* AgAlSnS4 [I-4], +1.6% biaxial strain in the (001) plane, other dimensions held: r2SCAN mean nearest-neighbour distance 2.334 angstrom, shortest Sn nearest-neighbour distance 2.424 angstrom, longest Sn–X distance (X = first-shell neighbor) 2.424 angstrom
* monoclinic Cu₂SiS₃, +5.4% [010]/[100] shear strain: HSE06 mean nearest-neighbour distance 2.178 angstrom, shortest S nearest-neighbour distance 2.085 angstrom, longest S–X distance (X = first-shell neighbor) 2.409 angstrom
* mercury sulfide [Pmmn], lattice parameters set to HgSe values: PBEsol mean nearest-neighbour distance 2.572 angstrom, average nearest-neighbor distance at the 4-coordinate S site 2.669 angstrom
* Zr₂TiSiO₈ [Imm2], lattice parameters set to Zr₂TiGeO₈ values: HSE06 mean nearest-neighbour distance 1.898 angstrom, average nearest-neighbor distance at the 6-coordinate Si site 1.861 angstrom
* ZnMoN2 [P63/mmc], +1% biaxial strain in the (0001) plane, other dimensions held: r2SCAN mean nearest-neighbour distance 2.146 angstrom, shortest Mo nearest-neighbour distance 2.131 angstrom, longest Mo–X distance (X = first-shell neighbor) 2.131 angstrom
* NaBeAs [P-6m2], on the lattice of NaBeP: HSE06 mean nearest-neighbour distance 2.436 angstrom, average nearest-neighbor distance at the 3-coordinate As site 2.112 angstrom
* magnesium orthovanadate [Cmce], under biaxial strain of +1% in the (001) plane, other dimensions fixed: r2SCAN mean nearest-neighbour distance 1.793 angstrom, shortest V nearest-neighbour distance 1.696 angstrom, longest V–X distance (X = first-shell neighbor) 1.797 angstrom
* In₂Al₂N₃As [Cm], lattice parameters set to In₂Al₂N₃P values: r2SCAN mean nearest-neighbour distance 2.015 angstrom, average nearest-neighbor distance at the 4-coordinate As site 2.352 angstrom
* HfPb2GeO8 [Cmm2], on the lattice of HfSn2GeO8: r2SCAN mean nearest-neighbour distance 1.945 angstrom, average nearest-neighbor distance at the 6-coordinate Pb site 2.112 angstrom
* Li2HgSiSe2Te2 [Fmm2], +1.2% shear strain between [010] and [100]: HSE06 mean nearest-neighbour distance 2.464 angstrom, shortest Hg nearest-neighbour distance 2.785 angstrom, longest Hg–X distance (X = first-shell neighbor) 2.819 angstrom
* CaZn₃Al [I4mm], lattice parameters set to SrZn₃Al values: r2SCAN mean nearest-neighbour distance 2.726 angstrom, average nearest-neighbor distance at the 16-coordinate Ca site 3.403 angstrom
* Fe₂CuAl₃ [P4/mmm], +1.5% uniaxial deformation along [110], cell otherwise fixed: PBEsol mean nearest-neighbour distance 2.453 angstrom, shortest Al nearest-neighbour distance 2.415 angstrom, longest Al–X distance (X = first-shell neighbor) 3.074 angstrom
* AgSeF₆ [Fm3̄m], lattice parameters set to AgTeF₆ values: r2SCAN mean nearest-neighbour distance 1.935 angstrom, average nearest-neighbor distance at the 6-coordinate Se site 1.863 angstrom
* GST124 [R3m], +3% uniaxial deformation along [112̄0], cell otherwise fixed: rVV10 mean nearest-neighbour distance 3.026 angstrom, shortest Te nearest-neighbour distance 2.875 angstrom, longest Te–X distance (X = first-shell neighbor) 3.412 angstrom
* TiMo₇ [P4/mmm], under biaxial strain of -3% in the (001) plane, other dimensions fixed: r2SCAN mean nearest-neighbour distance 2.671 angstrom, shortest Mo nearest-neighbour distance 2.670 angstrom, longest Mo–X distance (X = first-shell neighbor) 2.675 angstrom
* MgSnP2O8 [C2/m], -1.5% biaxial strain in the (100) plane, other dimensions held: r2SCAN mean nearest-neighbour distance 1.603 angstrom, shortest Mg nearest-neighbour distance 1.959 angstrom, longest Mg–X distance (X = first-shell neighbor) 2.159 angstrom
* MgLa2SiO6 [I4/m], +2.4% biaxial strain in the (001) plane, other dimensions held: r2SCAN mean nearest-neighbour distance 1.981 angstrom, shortest Si nearest-neighbour distance 1.787 angstrom, longest Si–X distance (X = first-shell neighbor) 1.831 angstrom
* Ag2In2Se3S [Pm], +2% uniaxial strain along [010], other dimensions held: r2SCAN mean nearest-neighbour distance 2.520 angstrom, shortest S nearest-neighbour distance 2.404 angstrom, longest S–X distance (X = first-shell neighbor) 2.520 angstrom
* MgAg₃B [P6₃/mmc], lattice parameters set to MgRh₃B values: r2SCAN mean nearest-neighbour distance 2.265 angstrom, average nearest-neighbor distance at the 2-coordinate Ag site 2.128 angstrom
* LuHg [Pm3̄m], lattice parameters set to LiHg values: PBEsol mean nearest-neighbour distance 2.826 angstrom, average nearest-neighbor distance at the 8-coordinate Lu site 2.826 angstrom
* MgZn2SSe2 [I-4m2], +3% biaxial strain in the (100) plane, other dimensions held: r2SCAN mean nearest-neighbour distance 2.470 angstrom, shortest Se nearest-neighbour distance 2.489 angstrom, longest Se–X distance (X = first-shell neighbor) 2.603 angstrom
* CaMgAl₂ [Fm3̄m], lattice parameters set to CaMgIn₂ values: r2SCAN mean nearest-neighbour distance 3.201 angstrom, average nearest-neighbor distance at the 8-coordinate Al site 3.201 angstrom
* Mg₂MnI₆ [C2/m], lattice parameters set to Mg₂CaI₆ values: r²SCAN+rVV10 mean nearest-neighbour distance 2.947 angstrom, average nearest-neighbor distance at the 6-coordinate Mn site 2.940 angstrom
* BaGeAs₂O₈ [C2/m], (001) biaxial strain, ε = +1%: HSE06 (remark: doubtful: two programs disagree under PBEsol) mean nearest-neighbour distance 1.783 angstrom, shortest As nearest-neighbour distance 1.654 angstrom, longest As–X distance (X = first-shell neighbor) 1.709 angstrom
* ordered Ga₀.₈Al₀.₂Sb [Imm2], +6.75% [001]/[010] shear strain: r2SCAN mean nearest-neighbour distance 2.625 angstrom, shortest Sb nearest-neighbour distance 2.619 angstrom, longest Sb–X distance (X = first-shell neighbor) 2.714 angstrom
* HfTi₂C [Cmmm], lattice parameters set to HfTi₂O values: PBEsol mean nearest-neighbour distance 2.104 angstrom, average nearest-neighbor distance at the 6-coordinate C site 2.123 angstrom
* beta-gallium oxide [C2/m], under biaxial strain of +2.4% in the (100) plane, other dimensions fixed: r2SCAN mean nearest-neighbour distance 1.885 angstrom, shortest O nearest-neighbour distance 1.858 angstrom, longest O–X distance (X = first-shell neighbor) 2.138 angstrom
* Pb₃Zr₂SnO₉ [P3m1], lattice parameters set to Pb₃Zr₂TiO₉ values: HSE06 mean nearest-neighbour distance 2.097 angstrom, average nearest-neighbor distance at the 6-coordinate Sn site 2.042 angstrom
* ScCuSn [P6₃mc], lattice parameters set to ScPtSn values: r2SCAN mean nearest-neighbour distance 2.736 angstrom, average nearest-neighbor distance at the 7-coordinate Cu site 2.753 angstrom
* Ga₂BiAsO₈ [Cmmm], lattice parameters set to Ga₂BiSbO₈ values: r2SCAN mean nearest-neighbour distance 1.943 angstrom, average nearest-neighbor distance at the 6-coordinate As site 1.885 angstrom
* Cs₂Bi₂O₅ [P1], -2.25% uniaxial deformation along [100], cell otherwise fixed: PBEsol mean nearest-neighbour distance 2.257 angstrom, shortest Cs nearest-neighbour distance 2.827 angstrom
* B1 magnesium selenide, under biaxial strain of -3% in the (001) plane, other dimensions fixed: r2SCAN mean nearest-neighbour distance 2.650 angstrom, shortest Mg nearest-neighbour distance 2.650 angstrom, longest Mg–X distance (X = first-shell neighbor) 2.732 angstrom